Task: estimate the r²SCAN+rVV10 result for the reaction HfCp(NMe2)3 → C11H22HfN3* + H* (by C-H scission; HfCp(NMe2)3 = (cyclopentadienyl)tris(dimethylamido)hafnium) at a full inhibitor layer of butyl(dimethylamino)dimethylsilane (bound by SiMe2(nBu)(NMe2) → SiC8H20N* + ½ H2; 1.9 per nm²), less one molecule per cell, on Ru (0001), bare (1.57 nm² supercell) (remark: an unconfirmed saddle; the inhibitors move aside, over an unknown barrier).
Answer: Bader charge on the reacting C atom in the transition state -0.31 e and Bader charge on the reacting H atom in the transition state -0.01 e

Q: What does transition-state theory on optB88-vdW//r²SCAN+rVV10 give for the reaction MoOCl(μ-O)* + H2 → MoHCl(OH)(μ-O)* on Si(100)-(2×1), with one H on each dimer atom, carrying the product of Si-H* + MoO2Cl2 → Si-MoO2Cl* + HCl (with one of its O inserted into a bond of the surface) (in-plane cell area 1.18 nm², pressure of the gas 10 Pa) (remark: not checked against measurements; a barrierless path may exist; a spin crossing wasn't calculated; its electronic state is in doubt; the path runs on past a lower product; the path was followed in a higher electronic state; the precursor's own reaction is doubtful)?
A: The log10(k_rev/s⁻¹) at 250 °C is 3.5.

Task: estimate the HSE06-D3(BJ)//r²SCAN+rVV10 result for Si2H6 adsorbed on bare Ge(100), with buckled dimers (p(2×2)) (1.28 nm² cell) (remark: not checked against measurements).
Answer: molecular E_ads, negative for exothermic adsorption -0.74 eV

Q: What does transition-state theory on optB88-vdW//r²SCAN+rVV10 give for the reaction Ru(C6H6)(chd) → C12H13Ru* + H* (by C-H scission; Ru(C6H6)(chd) = (benzene)(1,3-cyclohexadiene)ruthenium) at a full inhibitor layer of aniline (bound by aniline → C6H6N* + ½ H2; 5.4 per nm²) on Cu (111), bare (in-plane cell area 1.48 nm², pressure of the gas 10 Pa) (remark: not checked against measurements; a surface atom is drawn up, over an unknown barrier; from a constrained structure, not a true saddle; the final products' energy is unknown; with estimated vibrations)?
A: The log10(net TOF / s⁻¹) at 150 °C, without competing reactions is -29.4, the log10(net TOF / s⁻¹) at 250 °C, without competing reactions is -23.9 and the log10(net TOF / s⁻¹) at 350 °C, without competing reactions is -20.1.

Q: What does transition-state theory on optB88-vdW//r²SCAN+rVV10 give for the reaction [C6H7N]* + MoCl5 → [C6H7N]·MoCl5 at a full inhibitor layer of aniline (bound by aniline → aniline*; 0.9 per nm²) on amorphous Al2O3 with 7.2 F per nm² (1.11 nm² cell, gas at 10 Pa) (remark: not checked against measurements; one patch of a glass that a learned potential made; the slab has a lower form; with estimated vibrations)?
A: The log10(net TOF / s⁻¹) at 250 °C, without competing reactions is -5.1, the log10(net TOF / s⁻¹) at 400 °C, without competing reactions is -3.5 and the log10(net TOF / s⁻¹) at 550 °C, without competing reactions is -3.1.

Q: What does ωB97M-V//r²SCAN+rVV10 give for the reaction HfCl4 → HfCl3* + Cl* at a full inhibitor layer of aniline (bound by aniline → aniline*; 3.3 per nm²), less one molecule per cell, on amorphous HfO2 surface with 6.7 F atoms per nm² (1.19 nm² supercell) (remark: not checked against measurements; a lower path may exist; one patch of a glass that a learned potential made; the slab has a lower form; the top may be a constrained point on the way into the layer; the top of the way in, as none of the reaction's own was located)?
A: The transition-state energy relative to the separated reactants is -0.88 eV and the change in transition-state energy on inhibition, inhibited minus uninhibited, most favourable site on each surface is 0.63 eV.

Q: What does transition-state theory on HSE06-D3(BJ)//r²SCAN+rVV10 give for the reaction Ru(CO)3(tmm·H)* + H2 → RuH(CO)3* + tmm·H2 on amorphous MoO3 with 4.1 OH per nm² (a model of molybdenum's native oxide), carrying the product of O-H* + Ru(tmm)(CO)3 → O-Ru(CO)3(tmm·H)* (1.46 nm² cell, gas at 10 Pa) (remark: not checked against measurements; one patch of a glass that a learned potential made)?
A: The log10(net TOF / s⁻¹) at 150 °C, without competing reactions is -10.7, the log10(net TOF / s⁻¹) at 250 °C, without competing reactions is -8.1, the log10(net TOF / s⁻¹) at 350 °C, without competing reactions is -6.4 and the log10(net TOF / s⁻¹) at 450 °C, without competing reactions is -5.1.

Task: estimate the transition-state theory on optB88-vdW//r²SCAN+rVV10 result for H2O adsorbed on a full inhibitor layer of trimethoxy(propyl)silane (bound by Si(nPr)(OMe)3 + H* → SiC5H13O2* + CH4O; 2.0 per nm²) on native oxide of tungsten, modeled as amorphous WO3 with 4.1 OH per nm² (in-plane cell area 1.46 nm², pressure of the gas 10 Pa) (remark: r2SCAN+rVV10 missed its lab check on layers' densities and losses; one patch of a glass that a learned potential made).
Answer: log10 θ_mol,eq (fractional, non-reactive) at 250 °C -7.9

Q: What does transition-state theory on rev-vdW-DF2//r²SCAN+rVV10 (no better than guessing on published processes) give for the initial uptake of (cyclopentadienyl)tris(dimethylamido)zirconium with no inhibitor on bare TiN(100) versus amorphous SiO2 with 4.1 OH per nm² (precursor at 10 Pa) (remark: this method missed its lab check on sticking probabilities; first steps on ideal surfaces, not a film's selectivity; one patch of a glass that a learned potential made; the limits are for a further step that takes 1 s or no time; the slab has a lower form; this approach missed its lab check on selectivity; uptake on SiO2 may be too high; uptake on TiN(100) may be too high)?
A: The lower bound of log10 of the TiN(100)-to-SiO2 uptake-rate ratio at 350 °C is -3.7 and the upper end of the estimated range of log10 of the TiN(100)-to-SiO2 uptake rate ratio at 350 °C is -2.7.

Task: estimate the transition-state theory on optB88-vdW//r²SCAN+rVV10 result for the reaction [C4H9S]* + Hf(MeCp)2Me2 → Me* + [C4H9S]Hf(MeCp)2Me (Hf(MeCp)2Me2 = dimethylbis(methylcyclopentadienyl)hafnium) at a full inhibitor layer of butanethiol (bound by BuSH → C4H9S* + ½ H2; 6.1 per nm²) on bare W(110) (1.48 nm² cell, gas at 10 Pa) (remark: not checked against measurements; a structure isn't fully relaxed; an inhibitor lifts off the surface, over an unknown barrier; from a constrained structure, not a true saddle; with estimated vibrations).
Answer: Arrhenius activation energy of the reaction from the adsorbed state at 250 °C 4.66 eV, log10 of the rate constant from the adsorbed state in s⁻¹ at 250 °C -33.5 and decadic logarithm of the reaction probability per incident molecule at 250 °C -46.4

Q: What does transition-state theory on optB88-vdW//r²SCAN+rVV10 give for tetrakis(dimethylamido)hafnium adsorbed on a full inhibitor layer of (dimethylamino)trimethylsilane (bound by SiMe3(NMe2) → SiC3H9* + C2H6N*; 1.1 per nm²) on (2×1) oxygen-covered Mo(110) surface (½ ML in threefold sites) (1.82 nm² supercell) (remark: not checked against measurements; it binds more strongly between the inhibitors; rates may be too high at low temperature; with estimated vibrations)?
A: The kB T² d ln k_des/dT for molecular desorption at 250 °C is 0.94 eV, the log10 k_des (k_des in s⁻¹) for desorption of the intact molecule at 150 °C is 7.9, the log10 k_des (k_des in s⁻¹) for desorption of the intact molecule at 250 °C is 10.1 and the log10 k_des (k_des in s⁻¹) for desorption of the intact molecule at 350 °C is 11.5.

Q: What does transition-state theory on optB88-vdW//r²SCAN+rVV10 give for the reaction Ru(cymene)(chd) → Ru(chd)* + cymene* (Ru(cymene)(chd) = (1,3-cyclohexadiene)(p-cymene)ruthenium) at a full inhibitor layer of butanethiol (bound by BuSH → C4H9S* + ½ H2; 5.6 per nm²) on bare TiN(100) surface (in-plane cell area 1.78 nm², pressure of the gas 10 Pa) (remark: not checked against measurements; a structure isn't fully relaxed; a surface atom is drawn up, over an unknown barrier; from a constrained structure, not a true saddle; its electronic state is in doubt; the reference layer relaxed to a lower form; the top may be a constrained point on the way into the layer; with estimated vibrations)?
A: The log10 of the rate constant from the adsorbed state in s⁻¹ at 250 °C is -70.2.

Task: estimate the r²SCAN+rVV10 result for the reaction Ge-H* + B2H6 → Ge-B2H5* + H2 on H-terminated Si0.5Ge0.5(100)-(2×1) (one H per dimer atom) (1.22 nm² supercell) (remark: this method missed its lab check on barriers; one random arrangement of the alloy; other bonds change too).
Answer: barrier height measured from the adsorbed state 1.26 eV and transition-state energy relative to the separated reactants 1.06 eV

Task: estimate the transition-state theory on ωB97M-V//r²SCAN+rVV10 result for the reaction O-[C10H23Si]* + HfCp(NMe2)3 → O-Hf(C5H5)(NMe2)2* + [C10H23Si]NMe2 (HfCp(NMe2)3 = (cyclopentadienyl)tris(dimethylamido)hafnium) at a full inhibitor layer of (dimethylamino)dimethyl(octyl)silane (bound by SiMe2(nOct)(NMe2) + H* → SiC10H23* + C2H7N; 2.8 per nm²) on a-SiO2 with a surface OH coverage of 4.1 per nm² (in-plane cell area 1.45 nm², pressure of the gas 10 Pa) (remark: not checked against measurements; a higher saddle may lie on the way; a spectator ligand has slipped on or left its metal; an unconfirmed saddle; one patch of a glass that a learned potential made; the separated products may be too high; the slab has a lower form; with estimated vibrations).
Answer: log10(net TOF / s⁻¹) at 150 °C, without competing reactions -30.0, log10(net TOF / s⁻¹) at 250 °C, without competing reactions -25.2 and log10(net TOF / s⁻¹) at 350 °C, without competing reactions -21.9

Q: What does transition-state theory on r²SCAN+rVV10 give for the reaction Hf(NMe2)4 → C8H23HfN4* + H* (by C-H scission; Hf(NMe2)4 = tetrakis(dimethylamido)hafnium) at a full inhibitor layer of trimethoxy(propyl)silane (bound by Si(nPr)(OMe)3 → SiC5H13O2* + CH3O*; 1.3 per nm²) on bare C54-TiSi2(001) (1.57 nm² cell, gas at 10 Pa) (remark: not checked against measurements; an unconfirmed saddle; assumes that the H is carried off; the slab has a lower form; with estimated vibrations)?
A: The log10(net TOF / s⁻¹) at 150 °C, without competing reactions is -7.7, the log10(net TOF / s⁻¹) at 250 °C, without competing reactions is -7.6 and the log10(net TOF / s⁻¹) at 350 °C, without competing reactions is -7.6.

Q: What does r²SCAN+rVV10 give for tris(acetylacetonato)ruthenium adsorbed on bare cubic TaN(100), distorted (1.54 nm² cell) (remark: not checked against measurements; a structure isn't fully relaxed; crowded by its periodic images; the adsorbed molecule has a nearly broken bond; the ideal slab's distortion is peculiar to this cell)?
A: The molecular E_ads, negative for exothermic adsorption is -7.07 eV.

Task: estimate the transition-state theory on HSE06-D3(BJ)//r²SCAN+rVV10 result for the reaction Ru(cymene)(chd) → Ru(cymene)* + chd (Ru(cymene)(chd) = (1,3-cyclohexadiene)(p-cymene)ruthenium) on hydroxylated monoclinic ZrO2(-111), with 4.5 bridging OH per nm² (1.33 nm² cell, gas at 10 Pa) (remark: not checked against measurements; other bonds change too).
Answer: Ea for desorption of the gaseous product (Arrhenius, 250 °C) 0.66 eV and decadic logarithm of the rate constant for release of the gaseous product from the surface in s⁻¹ at 250 °C 9.9

Task: estimate the transition-state theory on rev-vdW-DF2//r²SCAN+rVV10 result for the reaction Mo(cht)(CO)3 → C10H7MoO3* + H* (by C-H scission, and then H2O leaves to the gas, taking the surface's OH with it; Mo(cht)(CO)3 = tricarbonyl(cycloheptatriene)molybdenum) on native oxide of Co metal (wurtzite CoO(0001) model, 5.7 bridging OH groups per nm²) (in-plane cell area 1.40 nm², pressure of the gas 10 Pa) (remark: this method missed its lab check on sticking probabilities; a lower path may exist; an upper limit; includes a rearrangement of the surface; the adsorbed molecule has a nearly broken bond; this method nearly closes the oxide's gap).
Answer: log10(net TOF / s⁻¹) at 150 °C, without competing reactions -4.8, log10(net TOF / s⁻¹) at 250 °C, without competing reactions -4.2, log10(net TOF / s⁻¹) at 350 °C, without competing reactions -3.7 and log10(net TOF / s⁻¹) at 450 °C, without competing reactions -3.4

Task: estimate the r²SCAN+rVV10 result for the reaction O-H* + MoO2(acac)2 → O-MoO(OH)(acac)2* (MoO2(acac)2 = bis(acetylacetonato)dioxomolybdenum) on Cu2O(100) surface bearing 5.6 bridging OH groups per nm², representing the native oxide of copper (1.43 nm² supercell) (remark: this method missed its lab check on barriers; a higher saddle may lie on the way; an unconfirmed saddle).
Answer: transition-state energy relative to the separated reactants -0.34 eV